DFT results

crystal & space group & system & theory & remark & result \\
\hline
gallium nitride (GaN) & - & P_{N}–V_{N}, charge 0, Cs symmetry, local vibrational mode: the highest of 3, mainly a stretch of Ga-P, in a phonon gap & HSE06 at r²SCAN's lattice & its lab check passed, but had no case like this & harmonic vibrational wavenumber 467 cm^-1 \\
a-SiO2 surface at a coverage of 4.1 OH/nm² & - & loss peak (mostly the O-H stretch of weakly hydrogen-bonded OH bonded to Si; the lower in wavenumber of 2 such) in the infrared difference spectrum (after less before, reacting groups only, field normal to the surface, 20 cm-1 line width) of the step O-H* + O-HfBr3* → (O)2HfBr2* + HBr (earlier: HfBr4 binds at O-H and loses Br as HBr), 1.5 nm² cell & r²SCAN+rVV10 & such values missed their lab check in r2SCAN+rVV10; one small patch, and a learned potential made the glass; the product may have lower forms & ω_harm 3699 cm^-1 \\
diamond-cubic Ge & Fd-3m & P on Ge's site next to Si on Ge's site, at the measured lattice, charge +1, C3v symmetry, local vibrational mode: the highest of 3, shared by the defect's Si and P & PBEsol & - & harmonic wavenumber for a supercell of 64 lattice sites with single-k-point sampling 382 cm^-1 \\
a-InGaZnO4 surface at a coverage of 6.9 OH/nm² & - & band of the antisymmetric Zr-O stretch of OH bonded to In and Zr (mixed with the bend of OH bonded to In and Zr; one mode per cell) at the reacting site after the step O-ZrCl3* + H2O → O-ZrCl2(OH)* + HCl (earlier: ZrCl4 binds at O-H and loses Cl as HCl), 1.2 nm² cell & r²SCAN+rVV10 & such values missed their lab check in r2SCAN+rVV10; one small patch, and a learned potential made the glass; other bonds also changed, which the equation doesn't show; the product may have lower forms & ω_harm 449 cm^-1 \\
hydroxylated monoclinic HfO2(-111), with 2.3 terminal OH and 2.3 bridging OH per nm² & - & band of the Hf-O stretch of O bonded to Hf and Si (mixed with the skeletal bend at Si bonded to two C, N and O; one mode per cell) at the reacting site after the step O-H* + SiMe2(NMe2)2 → O-SiMe2(NMe2)* + HNMe2, 1.3 nm² cell & rev-vdW-DF2 & such values missed their lab check in r2SCAN+rVV10; the product may have lower forms; less sure, as it couples to atoms that were held & ω_harm 472 cm^-1 \\
β-Si3N4(0001) with 6.0 NH2 and 6.0 NH per nm² & - & band of the wag of NH2 bonded to Hf and Si (mixed with the twist of NH2 bonded to Hf and Si; the highest in wavenumber of 3 such; one mode per cell) at the reacting site before the step N-HfCl3* + N2H4 → N-HfCl2(NHNH2)* + HCl (earlier: HfCl4 binds at N-H and loses Cl as HCl), 1.5 nm² cell & rev-vdW-DF2 & such values missed their lab check in r2SCAN+rVV10 & ω_harm 925 cm^-1 \\
clean Si(001)-(2×1) surface & - & band of the rock of SnH2 bonded to Ge (mixed with the torsion of SnH2 bonded to Ge; one mode per cell) at the reacting site after the step SnH4(g) → SnH3* + H* (at neighbouring atoms of two dimers in one row (bare Si and bare Ge)), 2.4 nm² cell & r²SCAN+rVV10 & the product may have lower forms & ω_harm 389 cm^-1; harmonic band position after H → D exchange 278 cm^-1 \\
Ir(111)-(2×2)-O (fcc hollow, 1/4 ML) & - & band of the bend of CH bonded to two C and Ir (mixed with the C-C stretch of CH bonded to two C and Ir; the highest in wavenumber of 6 such; one mode per cell) at the reacting site after the step RuCp2 → Ru(C5H5)* + C5H5*, 1.0 nm² cell & PBEsol & such values missed their lab check in r2SCAN+rVV10; the product may have lower forms & ω_harm 1334 cm^-1 \\
gallium arsenide (GaAs) & - & Si_{As}–Li_{i}, charge 0, C3v symmetry, local vibrational mode: the 4th highest of 4, shared by the defect's Si and Li & r2SCAN & - & harmonic vibrational wavenumber 346 cm^-1; ω_harm (⁶Li substituted for ⁷Li at the defect Li) 359 cm^-1; harmonic vibrational frequency with silicon-30 substituted for the defect's silicon-28 atom 343 cm^-1 \\
clean Ru(0001) & - & band of the symmetric W-C stretch of C bonded to O and W (one mode per cell) at the reacting site before the step W(CO)5* → W(CO)4* + CO* (earlier: W(CO)6 dissociates at its bond to CO), 1.0 nm² cell & PBEsol & such values missed their lab check in r2SCAN+rVV10 & ω_harm 445 cm^-1 \\
indium phosphide (InP) & - & Cd_{In}–P_{In}, charge +1, Cs symmetry, local vibrational mode: the 9th highest of 9 found about its light atoms, in a phonon gap & r2SCAN & its lab check passed, but had no case like this; further local modes may be missing & harmonic vibrational wavenumber 184 cm^-1 \\
4H-SiC & P63mc & C on Si's site next to Ga on Si's site, 4H polytype, charge 0, Cs symmetry, local vibrational mode: the 3rd highest of 3, mostly of atoms other than the defect's C, in a phonon gap & RPBE at r²SCAN's lattice & its lab check passed, but had no case like this & harmonic vibrational wavenumber 684 cm^-1 \\